DFT results

When In2CO [R-3m] (-0.8% biaxial strain in the (0001) plane) is calculated with DFT-r2SCAN, the a is 3.449 Å, the unit-cell edge length c is 34.18 Å, the volumetric mass density is 7.290 g/cm³, the average nearest-neighbor distance is 2.237 Å, the shortest In–X distance (X in the first shell) is 2.176 Å and the longest In–X distance (X = first-shell neighbor) is 2.479 Å.
When Cr2MoTe6 [C2/m] (on the lattice of V2MoTe6) is calculated with PBEsol+DMFT, the long-time d-shell moment in the paramagnet (maximum over sites) is 2.726 Bohr magnetons and the max. instantaneous d moment is 3.119 Bohr magnetons.